When SiO<sub>2</sub> [No. 182] (shear strain of +3.38% between the [11-20] and [1-100] directions) is calculated with r2SCAN+D4, the energy relative to the unstrained structure is 0.555 meV atom⁻¹ and the shear stress component is 1.025 GPa. When Al<sub>2</sub>S<sub>3</sub> [No. 12] ((001) biaxial strain, ε = -3%) is calculated with vdW-DF, the energy relative to the unstrained structure is 16.31 meV atom⁻¹ and the mean in-plane stress σ<sub>∥</sub> (positive = tensile) is -3.826 GPa. We ran SevenNet-0 (machine-learned potential) on Mn<sub>3</sub>FeAl<sub>4</sub> [No. 123] ((110) biaxial strain, ε = -1.5%) and found that its energy relative to the unstrained structure is 5.328 meV atom⁻¹ and its mean in-plane stress σ<sub>∥</sub> (positive = tensile) is -4.749 GPa. We ran PET-OMat-S (machine-learned potential) on hexagonal Gd<sub>2</sub>O<sub>3</sub> [No. 164] (-3.6% (10-10) biaxial strain, out-of-plane dimension fixed) and found that its energy relative to the unstrained structure is 35.90 meV atom⁻¹ and its mean in-plane stress σ<sub>∥</sub> (positive = tensile) is -11.88 GPa. When ZrGa2-type TiAl<sub>2</sub> ((100) biaxial strain, ε = -1%) is calculated with EAM (force field), the energy relative to the unstrained structure is 1.927 meV atom⁻¹ and the mean in-plane stress σ<sub>∥</sub> (positive = tensile) is -1.906 GPa. We ran HSE06 on HgInPTe [R3m] (-1.5% biaxial strain in the (10-10) plane) and found that its energy relative to the unstrained structure is 4.155 meV atom⁻¹ and its mean in-plane stress σ<sub>∥</sub> (positive = tensile) is -1.495 GPa. We ran PET-OMat-S (machine-learned potential) on NiSnO3 [R-3] (-0.75% uniaxial strain along [11-20]) and found that its energy relative to the unstrained structure is 0.437 meV atom⁻¹ and its uniaxial stress (tension positive) is -1.583 GPa. We ran HSE06 on CoB [No. 62] ((010) biaxial strain, ε = -1.5%) and found that its energy relative to the unstrained structure is 6.124 meV atom⁻¹ and its mean in-plane stress σ<sub>∥</sub> (positive = tensile) is -9.026 GPa. When stannite Cu2ZnGeS4 [I-42m] (+2.4% uniaxial strain along [001], other dimensions held) is calculated with PBEsol, the energy relative to the unstrained structure is 3.682 meV atom⁻¹ and the uniaxial stress (tension positive) is 2.669 GPa. When SrMgS<sub>2</sub>O<sub>8</sub> [No. 148] ((0001) biaxial strain, ε = -1.5%) is calculated with PBEsol, the energy relative to the unstrained structure is 2.213 meV atom⁻¹ and the mean in-plane stress σ<sub>∥</sub> (positive = tensile) is -2.063 GPa. We ran vdW-DF-cx on ordered Mg<sub>0.5</sub>Zn<sub>0.5</sub>O [No. 156] ([0001] axis strained uniaxially by +4.5%) and found that its energy relative to the unstrained structure is 7.625 meV atom⁻¹ and its uniaxial stress (tension positive) is 4.819 GPa. When AlBP<sub>2</sub> [No. 115] (ε = -1.5% along [110], all other strain components zero) is calculated with PBEsol+D3(BJ), the energy relative to the unstrained structure is 1.959 meV atom⁻¹ and the uniaxial stress (tension positive) is -2.660 GPa. When hexagonal Ni<sub>3</sub>In ([1-100] axis strained uniaxially by -0.8%) is calculated with PET-OMat-S (machine-learned potential), the energy relative to the unstrained structure is 0.363 meV atom⁻¹ and the uniaxial stress (tension positive) is -1.109 GPa. We ran PBEsol on Pb2AlTaO6 [Fm-3m] (-2% biaxial strain in the (001) plane) and found that its energy relative to the unstrained structure is 10.37 meV atom⁻¹ and its mean in-plane stress σ<sub>∥</sub> (positive = tensile) is -6.938 GPa. When w-BN [No. 186] ([1-100] axis strained uniaxially by -1.2%) is calculated with r2SCAN, the energy relative to the unstrained structure is 2.733 meV atom⁻¹ and the uniaxial stress (tension positive) is -11.79 GPa. When ScAl<sub>5</sub>N<sub>6</sub> [No. 156] (+3% (0001) biaxial strain, out-of-plane dimension fixed) is calculated with PET-OMAD-S (machine-learned potential), the energy relative to the unstrained structure is 26.17 meV atom⁻¹ and the mean in-plane stress σ<sub>∥</sub> (positive = tensile) is 11.85 GPa.